First-principles data

rhombohedral potassium niobate, -1.5% [1-100] uniaxial strain by HSE -> calculated smallest direct gap 4.403 eV
MgPb3S2Se2 (space group R-3m, #166) by PET-OMAD-S (machine-learned potential) -> volume 24.8 Å³ per atom
Cu2CdGeS2Te2 (space group Fmm2) by PET-OMat-S (machine-learned potential) -> lowest optical phonon at the zone centre (negative if imaginary) 40.40 cm⁻¹, mean lattice thermal conductivity at 300 K 2.047 W/(m K), mean lattice thermal conductivity at 300 K with a single isotope of each element 2.066 W/(m K)
Mg3Zn2Cu (space group Cmmm, #65) by r²SCAN (remark: without LO-TO splitting) -> highest zone-center phonon 275 cm⁻¹
InGa2AlAs4 (space group Pmm2, #25), (100) plane strained biaxially by +0.8% by SevenNet-0 (machine-learned potential) -> volume 25.3 Å³ per atom
gamma-indium monoselenide by evGW@r²SCAN -> calculated smallest direct gap 1.552 eV; vs measured: smallest direct gap 1.35 eV (rhombohedral)
In2Ga3AsP4 (space group Imm2, #44) by GGA-PBEsol -> longitudinal speed of sound in a polycrystal 5.227 km/s, transverse speed of sound in a polycrystal 2.948 km/s, elastic Debye temperature 345.2 K
Pb3InO (space group Pm-3m, #221) by r²SCAN -> volume 25.5 Å³ per atom